Relaxed structures from a DFT study of these cases:
- (1,3-cyclohexadiene)(methylcyclopentadienyl)iridium adsorbed on bare Cu(111)
- the reaction Ir(MeCp)(chd) → Ir(chd)* + MeCp* (Ir(MeCp)(chd) = (1,3-cyclohexadiene)(methylcyclopentadienyl)iridium) on bare Cu(111)
- the reaction Ir(MeCp)(chd) → Ir(MeCp)* + chd* (Ir(MeCp)(chd) = (1,3-cyclohexadiene)(methylcyclopentadienyl)iridium) on bare Cu(111)
- the reaction Ir(MeCp)(chd) → C12H14Ir* + H* (by C-H scission; Ir(MeCp)(chd) = (1,3-cyclohexadiene)(methylcyclopentadienyl)iridium) on bare Cu(111)

They can include metastable forms and reference structures, such as a clean host or a free molecule. Learned potentials proposed many of the starting structures, and made any amorphous part.

A slab (C12Cu64H15Ir), relaxed in r2SCAN+rVV10 with the first 32 atoms held:
92
Lattice="10.07 0 0 -5.035 8.7209 0 0 0 27.5" pbc="T T F"
Cu 0 1.454 6
Cu 2.518 1.454 6
Cu 5.035 1.454 6
Cu 7.552 1.454 6
Cu -1.259 3.634 6
Cu 1.259 3.634 6
Cu 3.776 3.634 6
Cu 6.294 3.634 6
Cu -2.518 5.814 6
Cu 0 5.814 6
Cu 2.518 5.814 6
Cu 5.035 5.814 6
Cu -3.776 7.994 6
Cu -1.259 7.994 6
Cu 1.259 7.994 6
Cu 3.776 7.994 6
Cu 1.259 0.727 8.056
Cu 3.776 0.727 8.056
Cu 6.294 0.727 8.056
Cu 8.811 0.727 8.056
Cu 0 2.907 8.056
Cu 2.518 2.907 8.056
Cu 5.035 2.907 8.056
Cu 7.552 2.907 8.056
Cu -1.259 5.087 8.056
Cu 1.259 5.087 8.056
Cu 3.776 5.087 8.056
Cu 6.294 5.087 8.056
Cu -2.518 7.267 8.056
Cu 0 7.267 8.056
Cu 2.518 7.267 8.056
Cu 5.035 7.267 8.056
Cu 7.542 0.008 10.07
Cu -1.267 2.193 10.071
Cu 1.274 2.172 10.098
Cu 3.764 2.178 10.104
Cu 6.278 2.19 10.097
Cu -2.529 4.398 10.125
Cu -0.005 4.367 10.094
Cu 2.515 4.386 10.118
Cu 5.029 4.371 10.095
Cu -3.771 6.541 10.106
Cu 1.239 6.524 10.149
Cu 3.759 6.529 10.117
Cu -5.027 8.71 10.071
Cu -2.511 8.715 10.096
Cu -0.017 8.718 10.104
Cu -1.257 6.539 10.155
Cu -0.029 1.465 12.067
Cu 7.543 1.478 12.12
Cu -1.307 3.612 12.096
Cu 1.281 3.579 12.083
Cu 3.791 3.626 12.12
Cu 6.275 3.648 12.145
Cu 5.038 5.815 12.141
Cu -3.805 8.01 12.107
Cu 1.263 8.047 12.082
Cu 3.766 8.026 12.067
Cu 2.538 1.414 12.197
Cu 5.035 1.475 12.151
Cu -0.049 5.749 12.21
Cu -1.225 8.017 12.22
Cu -2.56 5.87 12.314
Cu 2.536 5.867 12.267
H 1.148 8.09 14.012
H 1.264 3.983 14.096
C 0.934 5.031 14.155
H -1.075 4.369 14.311
C -0.451 5.263 14.272
C 1.936 6.041 14.285
Ir -2.592 7.689 14.297
H 0.441 1.343 14.351
H 4.485 7.581 14.622
H 2.883 5.686 14.694
C 1.432 7.372 14.812
C 0.875 0.546 14.943
H 2.987 2.432 14.98
C -0.975 6.449 15.013
C 5.37 7.963 15.11
H 2.225 7.891 15.357
C 2.065 0.659 15.741
C 0.191 7.206 15.685
H -1.553 5.986 15.823
C 2.885 1.889 15.923
C -3.881 7.255 16.047
H -0.126 8.192 16.03
H 3.887 1.648 16.277
H 6.022 6.252 16.406
C -2.834 8.145 16.445
H 0.491 6.631 16.575
H 2.415 2.556 16.654
H -2.046 7.919 17.148
